DFT results

* In8Bi3P5 (I-4m2): DFT-LDA (remark: doubtful: it includes the strain energy of another functional's geometry) mixing energy relative to InP and InBi in the F-43m structure 76.95 meV per atom
* In2BiP (P-4m2): HSE06 hybrid DFT (remark: doubtful: it includes the strain energy of another functional's geometry) mixing energy relative to InP and InBi in the F-43m structure 91.25 meV per atom